DFT results

With DFT (PBEsol), we obtain for the MnP-type PdGe(100) surface (Pnma) (8.6 Å thick film) an electron work function of 4.67 eV.
Calculations on the CuAl3(010) surface (R-3m) (5.6 Å thick film) with DFT (r2SCAN) yield an electron work function of 4.31 eV.
Calculations on a nanosheet of ReSTe (R3m) (4-layer) with rev-vdW-DF2 (remark: doubtful) yield an electron work function of 4.61 eV.
Calculations on a neutral Te-on-Sb antisite in a sheet of Sb2Te3 (35-atom cell) with hybrid DFT (HSE06) (remark: doubtful) yield an electron work function of 4.41 eV.
Calculations on a (110) slab of NiAl (with a thickness of about 14 Å) with DFT (PBEsol) yield an electron work function of 4.84 eV.
Calculations on the NiSe(11-20) surface (R3m) (4.9 Å thick film) with DFT (PBEsol) yield an electron work function of 4.90 eV.
With DFT (LDA), we obtain for the (10-10) surface of Cu2Al3 (P-3m1) (3.6 Å film) an electron work function of 4.55 eV.
Calculations on the BaSn(001) surface (Cmcm) (14.2 Å thick film) with AM05 yield an electron work function of 2.88 eV.
Calculations on the (100) surface of PdNiSi2 (Pmn21) (11.9 Å film) with DFT (PBE) yield an electron work function of 4.68 eV.
Calculations on the Mn3Sn(0001) surface (P63/mmc) (4.3 Å thick film) with DFT (LDA) yield an electron work function of 4.26 eV.
Calculations on a nanosheet of VOCl (Pmmn) (2-layer) with PBE+D3(BJ) yield an electron work function of 5.17 eV.
Calculations on a nanosheet of TiSnS4 (C2/m) (2-layer) with PBE+D3(BJ) yield an electron work function of 6.32 eV.
Calculations on the CoFe(110) surface (Pm-3m) (7.9 Å thick film) with DFT (r2SCAN) yield an electron work function of 4.95 eV.
Calculations on the antifluorite Be2B(111) surface (13.2 Å thick film) with RPBE yield an electron work function of 4.27 eV.
Calculations on the delta-WN(11-20) surface (8.6 Å thick film) with r²SCAN+rVV10 yield an electron work function of 4.64 eV. Experimentally, WN (phase not stated) has a work function of 5 eV.
With r²SCAN+D4, we obtain for the Cu4Zn(110) surface (I4/m) (4.1 Å thick film) an electron work function of 4.19 eV.
With DFT (PBE), we obtain for the Al3Co(111) surface (Pm-3m) (4.3 Å thick film) an electron work function of 4.47 eV.
With PBE+D3(BJ), we obtain for a nanosheet of NbMoSe4 (Pmmn) (2-layer) an electron work function of 5.51 eV.
With DFT (PBEsol), we obtain for the AgCuAs2S2(100) surface (Pmn21) (7.6 Å thick film) an electron work function of 5.10 eV.
Calculations on the MnP-type CrP(001) surface (5.9 Å thick film) with DFT (PBE) yield an electron work function of 4.99 eV.
Calculations on the PtCu4(001) surface (Immm) (13.0 Å thick film) with DFT (PBEsol) yield an electron work function of 4.44 eV.
Calculations on the Ba2AgAuBi2(11-20) surface (P-6m2) (7.5 Å thick film) with DFT (PBE) yield an electron work function of 3.56 eV.
With DFT (PBEsol), we obtain for the (110) surface of Hf2Au (I4/mmm) (4.5 Å film) an electron work function of 4.02 eV.
With PBE+D3(BJ), we obtain for a nanosheet of TaSSe (P63mc) (3-layer) (remark: doubtful) an electron work function of 5.72 eV.